Calculated properties

a-Sb-Se-In (32 at.% Se and 13 at.% In, balance Sb) / r²SCAN+rVV10 (remark: a learned potential made the glass) / density: 5.875 g/cc / Young's modulus of elasticity: 32.711 GPa / average coordination number Z: 3.160 / mean nearest-neighbour bond distance: 2.807 Å / ΔE_form: -0.123 eV/atom
a-Se-Ge-Ga (23 at.% Ge and 5 at.% Ga, balance Se) / r²SCAN+rVV10 (remark: a learned potential made the glass) / density: 4.11 g/cc
amorphous tantalum titanium oxide (Ti/(Ta+Ti) = 0.26) / r²SCAN+rVV10 (remark: a learned potential made the glass) / density: 6.85 g/cc
amorphous tin indium aluminum gallium oxide (In/(Sn+In+Al+Ga) = 0.31, Al/(Sn+In+Al+Ga) = 0.27, Ga/(Sn+In+Al+Ga) = 0.08) / r²SCAN+rVV10 (remark: a learned potential made the glass) / density: 5.851 g/cc / Young's modulus of elasticity: 130.641 GPa / cation coordination number (mean): 5.365 / mean nearest-neighbour bond distance: 2.026 Å / ΔE_form: -2.151 eV/atom